First-principles data

SiH$_{2}$Cl$_{2}$ on the 2×1 reconstructed Ge(100) surface terminated by one Cl per dimer atom (coverage 0.78 per nm², intact) was studied in RPBE-D3//r2SCAN+rVV10 (remark: not checked against measurements), where its binding energy to the surface (negative if bound) equals -0.22 eV.

Within r2SCAN+rVV10//rev-vdW-DF2, CH$_{3}$OH adsorbed on Ru(0001) already carrying 11.8 O adatoms per square nanometre (1.02 nm² cell) (remark: the same calculation in rev-vdW-DF2 missed its lab check on clean surfaces) is found to have a ΔE$_{ads}$ (negative for stable adsorption) of -0.97 eV and an adsorption energy penalty vs. the clean surface (positive = weaker binding) of -0.05 eV.